compound; symmetry; system; theory; remark; result; expt.
LaY3Al8; P-4m2, no. 115; neutral La-on-Y antisite defect (La_Y) (next to 12 Al and 4 Y), 24-atom simulation cell; PBE; -; density of states N(E) averaged over approximately EF ± 0.4 eV 0.536 states/eV per atom; -
hafnium silicate; Cmmm, no. 65; (010)-oriented surface, film 13.0 angstroms in thickness; LDA; doubtful: it includes the strain energy of another functional's geometry; surface energy per unit area 1.7 J m-2; -
ordered Si0.5Sn0.5; R-3m, no. 166; -; PBEsol; -; "lattice parameter along the a axis 4.173 angstrom; cell length c 21.22 angstrom; ρ 4.571 g/cm^3; mean NN distance 2.538 angstrom; smallest separation between two non-hydrogen atoms 2.490 angstrom"; -
3R-WS2; R3m; sheet, 2 layers; LDA; -; computed minimum direct band gap 1.825 eV; bulk WS2 (3R, R3m): smallest direct gap 2.06 eV (77 K, A exciton transition energy, exciton binding not added)
Ag3Sb; Pmmn; (100) surface, 4.8 Å film; PBE; -; work function Φ 4.3 eV; -
AlIn4GaSe6; -; freestanding sheet; PBE+D3; doubtful: it includes the strain energy of another functional's geometry; enthalpy of formation -0.5 eV per atom; -
W3Te2S4; -; freestanding sheet; r²SCAN; -; E_vac − E_VBM 5.3 eV; -
CoCu5; P-3m1; Pd substituting for Cu (site 1 of 3), 5% Pd; PBEsol; -; "density of states N(E) averaged over approximately EF ± 0.4 eV 0.563 states/eV per atom; DOS spin polarization near EF -43.86 %; total spin magnetic moment of the cell 6.768 Bohr magnetons; max. atomic spin moment ms 1.709 Bohr magnetons"; -
Si3C; P3m1, no. 156; P substituting for C (P_C), with 25% phosphorus; PBE; -; "lattice parameter along the a axis 3.569 angstrom; cell length c 5.884 angstrom; average distance from the dopant site to its 4 nearest neighbors 2.388 angstrom; change in average atomic volume 9.315 %"; -
WHf2MoS5Se3; Pm, no. 6; -; PBE+D3(BJ); -; enthalpy of formation -1.0 eV per atom; -
GeSi2; C2/m, no. 12; (001)-oriented surface, H-terminated 3.8 Å slab; vdW-DF-cx; -; electron affinity (EA) 3.0 eV; -
HgZnBiBr; P3m1; (11-20) surface, 7.0 Å film; PBE; -; E_vac − E_VBM 4.7 eV; -